1. low-density a-InGaZnO4 model with ρ = 4.75 g·cm⁻³, O atom (bonded to 2 In and 1 Ga; 3.61 Å from the defect) at an O vacancy holding one H (charge +1; as H on metal; the missing O was bonded to 2 In and 1 Zn; nearest metals In at 1.7 Å, In at 2.4 Å, Ga at 3.1 Å, Zn at 3.3 Å and In at 3.6 Å): HSE06 on r2SCAN geometries (remark: such values missed their lab check; a learned potential made the glass) quadrupole coupling C_Q of ¹⁷O 4.87 MHz